Computed values

We ran LAK ΔSCF on r2SCAN geometries on a Zn atom (neighbours O at 1.94, 1.96 and 2.10 Å; H at 1.57 Å; nearest metal Zn at 2.82 Å; 1.57 Å from the defect) at an O vacancy holding one H (charge -1; as H on metal; the missing O was bonded to 1 In and 3 Zn; nearest metals In at 1.4 Å, Zn at 1.8 Å, Zn at 2.1 Å, Zn at 2.7 Å and Zn at 3.3 Å) in amorphous In-Zn oxide (In:Zn = 1:3) (remark: not checked against measurements; a learned potential made the glass; it may ionize in a larger cell; metals trap two of the electrons, and in HSE06 such forms are almost never as stable as charge +1; without the cell's charged background, about 0.2 eV higher per unit of positive charge) and found that its ΔBE(Zn 2p) relative to the Zn mean in the defect-free film is -0.12 eV.
We ran r2SCAN ΔSCF on substitutional aluminum on the gallium site in InGaZnO4 in P2/m (Ga and Zn ordered in rows, charge 0, atom: Zn with 5 O at 1.97 to 2.38 Å, 3.2 Å from the defect) (remark: such values missed their lab check, which had only other elements) and found that its Zn 2p core-level shift relative to the perfect crystal is 0.05 eV, its initial-state Zn 2p binding-energy shift with respect to the pristine crystal is 0.05 eV and its core-hole screening component of the zinc 2p XPS chemical shift vs. the defect-free crystal is 0.00 eV.
When a metal with a share of the trapped electrons at interstitial H (charge -1; with two electrons trapped on metals) in amorphous In-Ga-Zn oxide (In:Ga:Zn = 1:1:4) is calculated with HSE06 ΔSCF on r2SCAN geometries (remark: not checked against measurements; a learned potential made the glass; without the cell's charged background, about 0.2 eV higher per unit of positive charge; most sites may ionize in a larger cell; some sites include a lasting rearrangement of the glass; most sites are probably less stable than at charge +1), the Zn 2p core-level shift (CLS) averaged over 9 Zn sites and referenced to the mean Zn binding energy in the defect-free film is -0.20 eV, the Zn 2p XPS binding-energy shift from the element's average in the defect-free film (lowest of 9 sites occupied by Zn) is -0.74 eV and the highest Zn 2p core-level shift among 9 Zn sites, relative to the mean Zn 2p binding energy of the defect-free film is 0.25 eV.
We ran r2SCAN ΔSCF on a Zn atom (neighbours O at 1.88, 1.91 and 2.00 Å; H at 1.80 Å; nearest metal In at 3.05 Å; 1.8 Å from the defect) at an O vacancy holding two H (charge +2; as one H on metal and a hydroxyl; the missing O was bonded to 1 In, 1 Ga and 2 Zn; nearest metals In at 2.0 Å, Zn at 2.2 Å, Zn at 2.4 Å, Ga at 2.6 Å and Zn at 3.5 Å) in non-crystalline In–Ga–Zn oxide with [In]:[Ga]:[Zn] = 1:1:2 (remark: not checked against measurements; a learned potential made the glass; includes a lasting rearrangement of the glass; without the cell's charged background, about 0.2 eV higher per unit of positive charge) and found that its ΔBE(Zn 2p) relative to the Zn mean in the defect-free film is 0.50 eV.
We ran LAK ΔSCF on r2SCAN geometries on a Zn atom (neighbours O at 1.96, 1.98 and 2.06 Å; H at 1.67 Å; nearest metal In at 2.92 Å; 1.67 Å from the defect) at interstitial H (charge -1; as H on metal; nearest metals Zn at 1.7 Å, In at 1.8 Å, Ga at 2.8 Å, In at 3.2 Å and Zn at 3.2 Å) in non-crystalline In–Ga–Zn oxide with [In]:[Ga]:[Zn] = 1:3:2 (remark: not checked against measurements; a learned potential made the glass; the structure isn't a minimum in HSE06; usually not the lowest form at this charge; without the cell's charged background, about 0.2 eV higher per unit of positive charge) and found that its ΔBE(Zn 2p) relative to the Zn mean in the defect-free film is 0.17 eV.
When a Zn atom (neighbours O at 1.95, 1.95, 1.98 and 1.99 Å; nearest metal Zn at 2.75 Å; 3.22 Å from the defect) at an O vacancy (charge +2; the missing O was bonded to 1 In, 2 Ga and 1 Zn; nearest metals In at 2.2 Å, Ga at 2.2 Å, Ga at 2.4 Å, Zn at 3.1 Å and Ga at 3.2 Å) in non-crystalline In–Ga–Zn oxide with [In]:[Ga]:[Zn] = 4:2:3 is calculated with HSE06 ΔSCF on r2SCAN geometries (remark: not checked against measurements; a learned potential made the glass; the structure isn't a minimum in HSE06; without the cell's charged background, about 0.2 eV higher per unit of positive charge), the ΔBE(Zn 2p) relative to the Zn mean in the defect-free film is -0.24 eV.
We ran LAK ΔSCF on r2SCAN geometries on a Zn atom (neighbours O at 1.92, 1.99 and 2.07 Å; H at 1.61 Å; nearest metal Zn at 2.74 Å; 1.61 Å from the defect) at interstitial H (charge -1; as H on metal; nearest metals Zn at 1.6 Å, Zn at 1.7 Å, In at 3.0 Å, Zn at 3.3 Å and In at 3.4 Å) in amorphous In-Zn oxide (In:Zn = 2:1) (remark: not checked against measurements; a learned potential made the glass; usually not the lowest form at this charge; without the cell's charged background, about 0.2 eV higher per unit of positive charge) and found that its ΔBE(Zn 2p) relative to the Zn mean in the defect-free film is 0.04 eV.
We ran HSE06 ΔSCF on r2SCAN geometries on a Zn atom (neighbours O at 1.91, 1.95 and 2.02 Å; H at 1.72 Å; nearest metal Zn at 2.98 Å; 1.72 Å from the defect) at an O vacancy holding two H (charge +2; as one H on metal and a hydroxyl; the missing O was bonded to 1 In, 1 Ga and 2 Zn; nearest metals In at 1.8 Å, Zn at 2.0 Å, Zn at 2.2 Å, Ga at 2.4 Å and Zn at 3.6 Å) in non-crystalline In–Ga–Zn oxide with [In]:[Ga]:[Zn] = 2:1:1 (remark: not checked against measurements; a learned potential made the glass; without the cell's charged background, about 0.2 eV higher per unit of positive charge) and found that its ΔBE(Zn 2p) relative to the Zn mean in the defect-free film is 0.31 eV.
When a metal with a share of the trapped electrons at an O vacancy (charge 0) in non-crystalline In–Ga–Zn oxide with [In]:[Ga]:[Zn] = 5:1:3 is calculated with r2SCAN ΔSCF (remark: not checked against measurements; a learned potential made the glass; some sites may ionize in a larger cell), the Zn 2p core-level shift (CLS) averaged over 5 Zn sites and referenced to the mean Zn binding energy in the defect-free film is 0.08 eV, the Zn 2p XPS binding-energy shift from the element's average in the defect-free film (lowest of 5 sites occupied by Zn) is -0.15 eV, the highest Zn 2p core-level shift among 5 Zn sites, relative to the mean Zn 2p binding energy of the defect-free film is 0.22 eV and the Zn 2p binding energy shift scatter (1σ, 5 sites where the selected atom is Zn) is 0.14 eV.
We ran HSE06 ΔSCF on a Zn atom (bonded to 4 O at 1.92 to 2.00 Å; 2.4 Å from the defect's centre; 0.4 Å into the amorphous InGaZnO4 from the interface) at an O vacancy with added 2 H (charge +2; 1.0 Å into the amorphous SiO2 from the interface) in a stack of amorphous SiO2 on amorphous InGaZnO4 (remark: atoms' shifts narrowly missed their lab check; one small model of the interface; includes a wider rearrangement of the stack) and found that its Zn 2p BE shift (reference: mean peak position inside the amorphous InGaZnO4, defect absent) is 0.62 eV.
We ran HSE06 ΔSCF on r2SCAN geometries on a Zn atom (neighbours O at 1.91, 1.95 and 2.01 Å; H at 1.66 Å; nearest metal Ga at 2.76 Å; 1.5 Å from the defect) at an O vacancy holding one H (charge +1; as H on metal; the missing O was bonded to 1 Ga and 3 Zn; nearest metals Zn at 1.5 Å, Zn at 2.1 Å, Zn at 2.1 Å, Ga at 2.4 Å and Zn at 3.4 Å) in amorphous GaZnO_x (Ga/Zn = 1/5) (remark: not checked against measurements; a learned potential made the glass; without the cell's charged background, about 0.2 eV higher per unit of positive charge) and found that its ΔBE(Zn 2p) relative to the Zn mean in the defect-free film is 0.71 eV.
We ran PBEsol ΔSCF on HSE06 geometries on a Zn atom (bonded to 4 O at 1.93 to 2.13 Å; 6.9 Å into the amorphous InGaZn4O7 from the interface) in a stack of a-HfO2-coated a-InGaZn4O7 (remark: atoms' shifts narrowly missed their lab check; one small model of the interface) and found that its Zn 2p core-electron binding energy shift (ΔCEBE), with the a-InGaZn4O7 interior average set to zero is -0.16 eV, its Zn 2p XPS shift (initial-state part, referenced to the average peak position inside the amorphous InGaZn4O7 film) is -0.16 eV and its ΔBE(Zn 2p) from final-state screening (vs. a-InGaZn4O7 interior average) is 0.00 eV.
We ran r2SCAN ΔSCF on a Zn atom (with a share of the trapped electrons; neighbours O at 1.89, 1.98 and 2.06 Å; nearest metal Zn at 2.46 Å; 2.44 Å from the defect) at interstitial H (charge -1; as a hydroxyl; nearest metals Zn at 2.4 Å, Zn at 2.5 Å, Zn at 2.5 Å, Zn at 2.5 Å and Zn at 2.6 Å) in amorphous InZnO_x (In/Zn = 1/5) (remark: not checked against measurements; a learned potential made the glass; it may ionize in a larger cell; metals trap two of the electrons, and in HSE06 such forms are almost never as stable as charge +1; without the cell's charged background, about 0.2 eV higher per unit of positive charge) and found that its ΔBE(Zn 2p) relative to the Zn mean in the defect-free film is -0.09 eV.
When P on O's site in wurtzite ZnO in P63mc (charge -1, atom: Zn with 3 O at 2.00 Å and 1 P at 2.21 Å, 2.2 Å from the defect) is calculated with PBEsol ΔSCF on r2SCAN geometries (remark: such values missed their lab check, which had only other elements), the Zn 2p core-level shift relative to the perfect crystal is -0.56 eV.
When a Zn atom (bonded to 3 O at 1.85 to 1.93 Å; 2.9 Å from the defect's centre; 1.5 Å into the amorphous In3GaZn2O8 from the interface) at an O vacancy with added H (charge +3; 0.3 Å into the amorphous HfO2 from the interface) in a stack of a-HfO2-coated a-In3GaZn2O8 is calculated with HSE06 ΔSCF (remark: atoms' shifts narrowly missed their lab check; one small model of the interface; includes a wider rearrangement of the stack; atoms move off their sites; the passivant doesn't stay bonded at the defect), the Zn 2p BE shift (reference: mean peak position inside the amorphous In3GaZn2O8, defect absent) is 1.45 eV.
We ran HSE06 ΔSCF on a Zn atom (bonded to 4 O at 1.93 to 2.21 Å; 0.9 Å into the amorphous HfO2 from the interface) in a stack of amorphous HfO2 on amorphous InGa3Zn2O8 (remark: atoms' shifts narrowly missed their lab check; one small model of the interface; includes this model's interface dipole) and found that its Zn 2p core-electron binding energy shift (ΔCEBE), with the a-InGa3Zn2O8 interior average set to zero is -0.24 eV.